DFT results

When the (001) facet of tetragonal YTa5Ru4 intermetallic in P4/mmm, #123 is calculated with r2SCAN, the surface energy γ is 1.48 J m⁻².
When the (0001) facet of rhombohedral CuS (copper sulfide) in R-3m, #166 (another cut) is calculated with r2SCAN, the surface energy γ is 0.46 J m⁻².
When the (21-31) facet of Chevrel phase CaMo6S8 is calculated with r2SCAN (remark: perhaps lowered by a distortion), the surface energy γ is 0.61 J m⁻².
We ran PBE on the (111) surface of L12 La3In in Pm-3m and found that its surface energy γ is 0.73 J m⁻².
We ran r2SCAN+rVV10 on the (111) facet of orthorhombic ThP2 (thorium phosphide) in Pnma, #62 and found that its surface energy γ is 1.11 J m⁻².
We ran r2SCAN on the (001) facet of tetragonal TbRh2Si2 (terbium rhodium silicide) in I4/mmm, #139 and found that its surface energy γ is 1.68 J m⁻².
We ran r2SCAN on the (103) surface of AcRh2Ge2 in I4/mmm and found that its surface energy γ is 1.05 J m⁻².
When the (100) surface of Ba13Pd2Pt5 in C2/m is calculated with r2SCAN+rVV10, the surface energy γ is 0.34 J m⁻².